compound & space group & theory & remark & formation energy [eV per atom] \\
\hline
orthorhombic Ir$_{3}$NiSi$_{8}$ & Pmmm & MACE-MPA-0 (machine-learned potential) & - & -0.48 \\
rhombohedral Ni$_{4}$GeSi$_{3}$ & R3 & r2SCAN meta-GGA & doubtful: it includes the strain energy of another functional's geometry & -0.27 \\
In6GaAlAs8 & Pm & MS2 & doubtful: it includes the strain energy of another functional's geometry & -0.26 \\
trigonal Zn$_{4}$S$_{2}$SeTe & P3m1 & SCAN & doubtful: it includes the strain energy of another functional's geometry & -0.75 \\